Computed values

Compound	Symmetry	Case	Theory	Remark	Result
O6 Si2 Sn1	C222	-	DFT-PBEsol	-	lattice constant a 5.217 Å; lattice constant b 9.553 Å; lattice constant c 5.874 Å; density 3.073 g/cm³; mean distance to the nearest neighbour 1.654 Å; mean distance from Si to its 4 nearest neighbours 1.620 Å
C2 Si1 Ti1	R3m	(11-20) surface plane, film 6.4 angstroms in thickness	MACE-MPA-0 (machine-learned potential)	-	surface energy 1.9 J/m²
Al1 Ga1 Se3	R3c	-	DFT (r2SCAN)	doubtful: it includes the strain energy of another functional's geometry	energy of formation -0.7 eV per atom
Ag1 Cs2 F6 Rb1	Fm-3m	neutral silver vacancy, 40-atom host supercell	DFT-PBEsol	doubtful: the average over energy may be far from the value at the Fermi level itself, and can even change the other way	density of states within about 0.4 eV of the Fermi level 0.652 states/eV per atom